First-principles data

r²SCAN+rVV10 run on tetragonal FePt(100)/tetragonal BaSe3(101) finished: shortest distance across = 2.33 Å, interface dipole = -0.359 eV
r²SCAN+rVV10 run on P-421c Pd4Se(001) on C2/c Bi2Ti4O11(100) finished: shortest distance across = 2.10 Å, interface dipole = 0.570 eV
r²SCAN+rVV10 run on cubic YP(100)/rocksaline MgMoN2(10-12) finished: shortest distance across = 1.68 Å, interface dipole = -0.306 eV
r²SCAN+rVV10 run on cubic TiN(100)/orthorhombic Ca2Ge(100) finished: shortest distance across = 2.45 Å, interface dipole = 0.375 eV
r²SCAN+rVV10 run on Pnma Ru2Si(010) on I-42d CaGeN2(100) finished: shortest distance across = 1.96 Å, interface dipole = 2.07 eV
r²SCAN+rVV10 run on R-3c LaCuO3(01-12) on P42/mbc PdSe(001) finished: shortest distance across = 2.07 Å, interface dipole = 0.614 eV
r²SCAN+rVV10 run on orthorhombic CsCuO(110)/cubic Si(111) finished: shortest distance across = 3.70 Å
r²SCAN+rVV10 run on tetragonal Nb21S8(110)/orthorhombic SrH2(001) finished: shortest distance across = 1.94 Å, interface dipole = 1.77 eV
r²SCAN+rVV10 run on rhombohedral Pt3Te4(0001)/α-BaCu2S2(101) finished: shortest distance across = 2.68 Å, interface dipole = 0.284 eV
r²SCAN+rVV10 run on cubic Fe(110)/zinc-blende ZnTe(110) finished: shortest distance across = 2.42 Å, interface dipole = 0.828 eV
r²SCAN+rVV10 run on rhombohedral NiS(11-20)/hexagonal WSe2(0001), fit 2 finished: shortest distance across = 3.29 Å, interface dipole = 0.321 eV
r²SCAN+rVV10 run on F-43m GaSb(110) on Pn-3m Cu2O(110) finished: shortest distance across = 1.98 Å